Simulation summary

r2SCAN+rVV10 gives Cl substituting for S in an isolated 2H-MoS2 monolayer biaxially stretched by 4% (remark: depends on the cell's size; a carrier spreads over the cell; not checked against measurements) an E_form (neutral) relative to the isolated Cl2 molecule and α-S of 0.63 eV.
HSE06 gives Se-site Ni in free-standing 2H-WSe2 single layer (remark: a hybrid suits the metal reservoir poorly; a lower bound, as the guest's own compounds aren't counted; not checked against measurements) an E_f (q = 0, W-rich, μ_Ni = μ(fcc Ni)) of 2.24 eV and an E_f (q = 0, Se-rich, μ_Ni = μ(fcc Ni)) of 3.21 eV.